HISS gives VGeO$_{4}$ in I$\bar{4}$, no. 82 (-3% uniaxial deformation along [001]) a lowest zone-center optical phonon frequency (negative if imaginary) of 126.5 cm⁻¹.
MACE-MPA-0 (machine-learned potential) predicts that MnNiSi$_{4}$ in P4/mmm, no. 123 has a ΔE$_{f}$ of -0.3 eV/atom.
DFT-PBEsol gives RbKTe in P4/nmm, no. 129 a ΔE$_{f}$ of -1.0 eV/atom.
DFT-HSE06 gives SrPb$_{2}$SnO in P4/mmm, no. 123 a bulk modulus K of 55 GPa.
PET-MAD-S 1.6 (machine-learned potential) predicts that Al$_{3}$P$_{2}$N in P$\bar{4}$m2, no. 115 has a lowest zone-center optical phonon frequency (negative if imaginary) of 104.7 cm⁻¹, a direction-averaged lattice contribution to the thermal conductivity at 300 K of 33.66 W/m·K, an in-plane (⊥ c) lattice thermal conductivity at 300 K of 38.25 W/m·K, a κ$_{L}$,c(300 K) of 24.50 W/m·K and an orientation-averaged phonon thermal conductivity at 300 K for isotopically pure material of 33.67 W/m·K.
r2SCAN+rVV10 gives TaTe2 in P63/mmc (on the lattice of VTe2) a lowest zone-center optical phonon frequency (negative if imaginary) of 24.33 cm⁻¹.
r2SCAN+rVV10 predicts that WMo$_{2}$O$_{8}$ in P$\bar{3}$m1, no. 164 (biaxially strained by +3% in the (0001) plane, cell otherwise fixed) has an average nearest-neighbour interatomic distance of 1.796 Å, a shortest O nearest-neighbour distance of 1.704 Å and a longest O–X distance (X = first-shell neighbor) of 1.948 Å.
PBEsol+D3 predicts that SrTlO$_{6}$I in P312, no. 149 has a C$_{33}$ of 80.51 GPa, a C$_{44}$ of 36.04 GPa, a Poisson's ratio ν$_{H}$ in the Hill approximation of 0.324, a polycrystalline longitudinal sound velocity of 4.484 km s⁻¹, a polycrystalline transverse sound velocity of 2.288 km s⁻¹ and a θ$_{D}$ from elastic constants of 305.8 K.